Computed values

Cd2SnGeO6 (R3, #146) | DFT-PBEsol (remark: doubtful: it includes the strain energy of another functional's geometry) | heat of formation -1.52 eV atom⁻¹
Mo4BCP2 (P-3m1, #164) | DFT-PBE | heat of formation -0.31 eV atom⁻¹
CdSe (P3221, #154) | DFT (r2SCAN) | heat of formation -0.67 eV atom⁻¹; vs experimental value: CdSe (P63mc): formation enthalpy = -136.4 kJ/mol
CsGeI3 (P4/mbm) | PET-OMat-S (machine-learned potential) | heat of formation -0.95 eV atom⁻¹
MgNa2SnSe4 (C2/m, #12) | DFT-PBEsol (remark: doubtful: it includes the strain energy of another functional's geometry) | heat of formation -0.90 eV atom⁻¹
TaNbAs2 (R-3m, #166) | DFT (r2SCAN) | heat of formation -0.19 eV atom⁻¹
TaNbMoP3 (P3m1) | DFT-PBEsol | heat of formation -0.94 eV atom⁻¹
Cs4CdMn3F12 (R-3m, #166) | PBE+U | heat of formation -2.94 eV atom⁻¹
PdAg2Cu3Sn2 (Pm, #6) | TPSS (remark: doubtful: it includes the strain energy of another functional's geometry) | heat of formation -0.09 eV atom⁻¹
Y2MnAlO6 (P4/mmm, #123) | DFT (LDA) | heat of formation -3.23 eV atom⁻¹
SrFePb2S6 (I-42m, #121) | SevenNet-l3i5 (machine-learned potential) | heat of formation -0.23 eV atom⁻¹
MgYLuGe2 (Cmmm) | DFT-PBEsol | heat of formation -0.81 eV atom⁻¹
LuYAl2O6 (R32, #155) | SevenNet-l3i5 (machine-learned potential) | heat of formation -3.30 eV atom⁻¹
TaCu (Pm-3m, #221) | revPBE | heat of formation 0.20 eV atom⁻¹
CdMnSSe (R3m, #160) | DFT (r2SCAN) (remark: not the ground state; doubtful: it includes the strain energy of another functional's geometry) | heat of formation -0.80 eV atom⁻¹
Ba2LaCu3O7 (Pmmm) | LAK (remark: doubtful: it includes the strain energy of another functional's geometry) | heat of formation -2.13 eV atom⁻¹
CuSnO2 (P4/nmm, #129) | r²SCAN+D3(BJ) | heat of formation -0.98 eV atom⁻¹
Pb2HfSnO6 (P4/mmm) | DFT (r2SCAN) | heat of formation -2.21 eV atom⁻¹
ZnIn6SnN8 (P3m1, #156) | DFT-PBE | heat of formation 0.10 eV atom⁻¹
KLaHf2O6 (Amm2, #38), started as Amm2 | DFT (r2SCAN) (remark: doubtful: it includes the strain energy of another functional's geometry) | heat of formation -3.54 eV atom⁻¹
Ag2P (P6/mmm, #191) | MACE-MPA-0 (machine-learned potential) | heat of formation 0.41 eV atom⁻¹
MgAg2GeTe4 (I-4) | DFT (LDA) (remark: doubtful: it includes the strain energy of another functional's geometry) | heat of formation -0.19 eV atom⁻¹
Cr7Cd2Sn6 (P2/m, #10) | DFT-PBE | heat of formation 0.28 eV atom⁻¹
Cs2CuYCl6 (Fm-3m, #225) | DFT-PBEsol | heat of formation -1.88 eV atom⁻¹
PdRu2Si3 (P4mm) | DFT-PBEsol (remark: doubtful: it includes the strain energy of another functional's geometry) | heat of formation -0.50 eV atom⁻¹
Nb2CN (Amm2) | PET-OMAD-S (machine-learned potential) | heat of formation -0.93 eV atom⁻¹
Na3TaSe4 (I-43m, #217) | PET-OMat-S (machine-learned potential) | heat of formation -0.98 eV atom⁻¹
In3P2As (P3m1, #156) | PBEsol+D3(BJ) | heat of formation -0.15 eV atom⁻¹
AlB2P2As (P3m1, #156) | MACE-MPA-0 (machine-learned potential) | heat of formation -0.12 eV atom⁻¹
defect chalcopyrite ZnGa2S4 | PW91 (remark: doubtful: it includes the strain energy of another functional's geometry) | heat of formation -0.79 eV atom⁻¹
Ca3P4 (Fdd2, #43) | DFT-PBE | heat of formation -1.03 eV atom⁻¹
BaSrRu2O6 (P4/mmm, #123) | DFT-PBEsol | heat of formation -1.87 eV atom⁻¹